First-principles data

| crystal | symmetry | case | method | result |
|---|---|---|---|---|
| ZrIr2Pd | P4/mmm | - | PET-OMAD-S (machine-learned potential) | shear modulus (Hill average) 134.1 GPa; Young's modulus (Hill average) 339.0 GPa; elastic constant C11 379.9 GPa; elastic constant C12 169.2 GPa; elastic constant C13 171.7 GPa; elastic constant C33 370.5 GPa |
| Hg3MgSTe3 | R3m | - | GGA-PBEsol | shear modulus (Hill average) 12.27 GPa; Young's modulus (Hill average) 33.57 GPa; elastic constant C11 63.32 GPa; elastic constant C12 34.29 GPa; elastic constant C13 29.55 GPa; elastic constant C33 68.80 GPa |
| SSbY | P4/nmm | - | PET-OMAD-S (machine-learned potential) | shear modulus (Hill average) 42.04 GPa; Young's modulus (Hill average) 106.6 GPa; highest zone-centre vibration of the computed cell 263.6 cm⁻¹; Poisson's ratio (Hill average) 0.268; longitudinal speed of sound in a polycrystal 4.766 km/s; transverse speed of sound in a polycrystal 2.683 km/s |
| At2Sr | P-3m1 | on the lattice of CaAt2 | r²SCAN+D3(BJ) | shear modulus (Hill average) 8.91 GPa; Young's modulus (Hill average) 23.48 GPa; elastic constant C11 34.84 GPa; elastic constant C12 13.58 GPa; elastic constant C13 15.54 GPa |
| Ge2NbO6 | P-31m | - | MACE-MPA-0 (machine-learned potential) | shear modulus (Hill average) 99.62 GPa; Young's modulus (Hill average) 253.9 GPa; elastic constant C11 333.5 GPa; elastic constant C12 142.4 GPa; elastic constant C13 127.4 GPa; elastic constant C33 246.8 GPa |
| CuFePdPt | I-4m2 | - | MACE-MPA-0 (machine-learned potential) | shear modulus (Hill average) 77.99 GPa; Young's modulus (Hill average) 206.1 GPa; elastic constant C11 262.0 GPa; elastic constant C12 140.5 GPa; elastic constant C13 167.9 GPa; elastic constant C33 253.1 GPa |
| MgS2Zr | P63/mmc | - | GGA-PBEsol | shear modulus (Hill average) 68.56 GPa; Young's modulus (Hill average) 169.9 GPa; elastic constant C11 184.8 GPa; elastic constant C12 57.15 GPa; elastic constant C13 71.30 GPa |
| CrNi3S4 | P-43m | - | PET-OMat-S (machine-learned potential) | shear modulus (Hill average) 26.88 GPa; Young's modulus (Hill average) 70.39 GPa; elastic constant C11 121.0 GPa; elastic constant C12 31.84 GPa; elastic constant C44 18.91 GPa; Poisson's ratio (Hill average) 0.309 |
| BiRbZn | P4/nmm | - | GGA-PBEsol | shear modulus (Hill average) 10.20 GPa; Young's modulus (Hill average) 26.00 GPa; elastic constant C11 37.63 GPa; elastic constant C12 14.12 GPa; elastic constant C13 12.50 GPa; elastic constant C33 23.89 GPa |
| Ag2Pd5Se | I4mm | - | PET-OMat-S (machine-learned potential) | shear modulus (Hill average) 24.13 GPa; Young's modulus (Hill average) 67.53 GPa; elastic constant C11 116.2 GPa; elastic constant C12 105.5 GPa; elastic constant C13 96.32 GPa; elastic constant C33 196.7 GPa |
| C14 Co3Nb2Si | - | - | GGA-PBEsol | shear modulus (Hill average) 126.3 GPa; Young's modulus (Hill average) 324.6 GPa; elastic constant C11 455.5 GPa; elastic constant C12 147.3 GPa; elastic constant C13 154.5 GPa; elastic constant C33 443.7 GPa |
| GaO4Ta | Cmmm | - | PET-OMat-S (machine-learned potential) | shear modulus (Hill average) 96.69 GPa; Young's modulus (Hill average) 245.9 GPa; Poisson's ratio (Hill average) 0.272; longitudinal speed of sound in a polycrystal 6.334 km/s; transverse speed of sound in a polycrystal 3.546 km/s; elastic Debye temperature 523.3 K |